Compound	Space group	System	Theory	Remark	Result
rhombohedral PtAgBi6	R-3, rhombohedral	Bi_{Ag}^{0}, 32-atom cell	r2SCAN	-	mean density of states in a window of roughly ±0.4 eV centred on E_F 0.499 states/eV per atom
monoclinic MgMn2Cl6	C2/m, monoclinic	Vac_{Cl}^{0} (next to 1 Mg and 2 Mn), 36-atom cell	rVV10	not the ground state	total spin magnetic moment of the cell 39 μB; largest on-site spin moment 4.424 μB